Calculated properties

Cd<sub>2</sub>HgMgSe<sub>4</sub> (I-42m) was studied in r2SCAN's bands fitted to HSE06's (with spin-orbit coupling), where its HSE06+SOC band gap of the bands used equals 1.50 eV.
Within r2SCAN meta-GGA, Ti<sub>4</sub>Sc<sub>3</sub>N<sub>8</sub> (R-3m) is found to have a ρ of 4.53 g/cm3, a ΔE vs. competing phases of 52 meV atom⁻¹, an E<sub>coh</sub> per atom of 6.49 eV atom⁻¹ and a D(E<sub>F</sub>) of 0.13 per eV per atom.
Within r2SCAN meta-GGA, ZnAu<sub>4</sub>Pt<sub>2</sub> (I4/mmm) is found to have a formation enthalpy of -0.2 eV atom⁻¹.
CsAgF2 (P4/mmm) was studied in HSE06 with spin-orbit coupling where it matters, at 300 K, where its density of states effective mass of holes calculated with the HSE06 hybrid functional equals 3.74 m₀.
Sc3Pd2Au4 (I4/mmm) (spin-orbit: if heavy) was studied in the Boltzmann equation for a metal (r2SCAN, scaled by Ziman's formula, with PBEsol's spin-orbit correction), where its ρ<sub>ph</sub>(77 K) from Ziman's formula (r2SCAN, with any SOC correction) equals 3.17 uOhm cm.
Within r2SCAN meta-GGA, a (110)-oriented Pr<sub>2</sub>BC<sub>2</sub> surface (C2/m) is found to have a surface energy γ of 1.0 J m⁻².
Li2Se2 (R-3m) was studied in r2SCAN+D4, where its V/N equals 23 A^3/atom.
Ca6HfO8 (Fm-3m) was studied in HSE06 hybrid DFT, where its calculated VBM–CBM gap equals 5.8 eV.